bare Ir(111), ordered monolayer of the carboxylic acid C5H10O2 (R-COOH → RCOO* + ½ H2, R = butyl), 3.93 molecules per nm², 1 per cell
functional: rev-vdW-DF2
remark: this kind of calculation missed its lab check; such changes were mostly too negative
change in work function on coating: -2.04 eV

Si(110) with all top-layer Si atoms singly H-terminated, reaction Si-H* + AlMe3 → Si-AlMe2* + CH4 (ligand exchange on a hydrogen-ended surface), slab area 1.25 nm² per cell
functional: r2SCAN+rVV10
change in the cell's outward dipole (at the transition state, from the surface before the step): 0.17 e Å
Hirshfeld charge of the reacting Si atom (at the transition state): 0.00 e
Hirshfeld charge of the reacting H atom (at the transition state): 0.00 e
Hirshfeld charge of the reacting Al atom (at the transition state): 0.41 e
Hirshfeld charge of the reacting C atom (at the transition state): -0.19 e
change in the cell's outward dipole (after the step, with any gaseous product gone, from the surface before the step): 0.13 e Å

Ru(0001)–amorphous SiO₂–Ru(0001) junction with O added at an areal density of 1.1 nm⁻², Nb on Si's site (2.5 Å into the amorphous SiO2 from the electrode's outer plane; nearest its centre are Nb at 0.0 Å, O at 1.8 Å and O at 1.9 Å) in a stack
functional: PBEsol on r2SCAN geometries
remark: atoms' shifts narrowly missed their lab check; one small model of the interface
initial-state O 1s binding-energy shift caused by the defect (one atom 1.8 Å from the defect's centre): 0.91 eV
initial-state O 1s binding-energy shift caused by the defect (one atom 1.9 Å from the defect's centre, the lower in value of 2 sorts there): 0.18 eV
initial-state O 1s binding-energy shift caused by the defect (one atom 1.9 Å from the defect's centre, the higher in value of 2 sorts there): 0.29 eV
initial-state O 1s binding-energy shift caused by the defect (one atom 2.0 Å from the defect's centre): 0.74 eV
initial-state Ru 3d binding-energy shift caused by the defect (one atom 2.8 Å from the defect's centre): -0.13 eV
initial-state Ru 3d binding-energy shift caused by the defect (one atom 2.9 Å from the defect's centre): -0.13 eV

monoclinic HfO2 (P21/c), Ti on Hf's site next to interstitial Li, in its lowest form at each charge
functional: DD-r2SCAN
remark: not checked against measurements
relaxation volume (charge -1, Fermi level at the valence band top): 5.0 Å³
relaxation volume (charge -1, Fermi level at the conduction band bottom): 3.7 Å³

4H-silicon carbide, Cl-for-C substitution next to a vanadium-for-Si substitution, 4H polytype, q = +3, S = 1/2, kk configuration on C and Si sites, near-Cs symmetry
functional: DD-PBE0 on HSE06 geometries
net spin on all the C atoms: 0.03 electrons
net spin on all the Cl atoms: 0.01 electrons
net spin on all the Si atoms: 0.04 electrons
net spin on all the V atoms: 0.92 electrons

NbAl₃ (niobium trialuminide) (I4/mmm, #139), D022 structure, uniaxial tension along [001] at a constant hydrostatic pressure of 4 GPa, all other stress components relaxed, stress and strain measured from the hydrostatic state
functional: r2SCAN
transverse strain (perpendicular to the load and to [100], at 1% tensile strain): -0.1 %
transverse strain (perpendicular to the load and to [100], at 2.5% tensile strain): -0.3 %
transverse strain (perpendicular to the load and to [100], at 5% tensile strain): -0.6 %
transverse strain (perpendicular to the load and to [100], at 7.5% tensile strain): -0.8 %
transverse strain (perpendicular to the load and to [100], at 10% tensile strain): -1.0 %
transverse strain (perpendicular to the load and to [100], at 12.5% tensile strain): -1.2 %

amorphous In-Ga-O with In:Ga = 1:1, In atom (bonded to 4 O; 1.82 Å from the defect) at an O vacancy with one H 3.2 Å away (charge -1; as H on metal; the missing O was bonded to 3 In and 1 Ga; the metals nearest to the vacant site are Ga at 1.7 Å, In at 1.8 Å, In at 2.5 Å, Ga at 3.6 Å and Ga at 3.7 Å)
functional: r2SCAN
remark: such values missed their lab check, which had only other elements; a learned potential made the glass; metals trap two of the electrons, and in HSE06 such forms are almost never as stable as charge +1
quadrupole coupling C_Q of ¹¹⁵In: 296 MHz
field-gradient asymmetry η: 0.33

Al–ligand bond cleavage in adsorbed Al(CH₃CH(CH₂)CH₃)3Cl yielding surface-bound Al(CH₃CH(CH₂)CH₃)2Cl and CH₃CH(CH₂)CH₃ fragments on Al-terminated NiAl(100)
functional: rev-vdW-DF2
remark: this method missed its lab check
activation barrier from the adsorbed reactant: 0.34 eV

N substituting for O near the a-Al₂O₃/a-InGaZn₄O₇ interface, 2.3 Å from interface 1 in a-Al₂O₃, coordinated by 4 Al
functional: HSE06
remark: one site in one model; a metastable level; includes a wider rearrangement of the stack; not converged with the cell's size; this method missed its lab check
transition level above valence band of amorphous InGaZn4O7 (+4/+3): 1.87 eV
transition level below conduction band of amorphous InGaZn4O7 (+4/+3): 0.61 eV
transition level above valence band of amorphous Al2O3 (+4/+3): 1.85 eV
transition level below conduction band of amorphous Al2O3 (+4/+3): 3.59 eV

an S vacancy near the interface of h-BN on monolayer MoS2, 1.5 Å into the monolayer MoS2 from interface 1
functional: HSE06+D3(BJ)
remark: one site in one model; one charge is only metastable; includes a wider rearrangement of the stack; a broken-symmetry spin state; this method missed its lab check
transition level above valence band of monolayer MoS2 (-1/-2): 2.21 eV

Ga-site vacancy close to the interface of Si₃N₄ on the polar Al₀.₂₅Ga₀.₇₅N faces, d = 5.8 Å from interface 1 on the Al₀.₂₅Ga₀.₇₅N side, metal-polar Al₀.₂₅Ga₀.₇₅N (0001) contacting Si₃N₄, 4×N coordination
functional: HSE06
remark: one site in one model; the defect moves or rebonds away from this site; this method missed its lab check
vertical level above valence band of Al0.25Ga0.75N (charge +4 to +3): 0.77 eV
relaxation energy after the vertical transition (charge +4 to +3): 0.75 eV
mass-weighted displacement ΔQ between the charge states (+4/+3): 1.8 amu^½ Å

zinc-blende GaAs (F-43m), N on As's site next to O on As's site, charge 0, spin 1/2, about Cs symmetry, nucleus: O with 3 Ga at 1.99 to 2.00 Å, part of the defect, 3.26 Å from the atom with the most spin
functional: DD-PBE0 on HSE06 geometries
remark: this charge is never the stable one
isotropic ¹⁷O hyperfine coupling a: -55.7 MHz
axial ¹⁷O hyperfine coupling b (A∥ = a + 2b): -4.24 MHz
quadrupole coupling eQVzz/h of ¹⁷O: 6.97 MHz
net spin on the atom (in its Voronoi cell): 0.054 electrons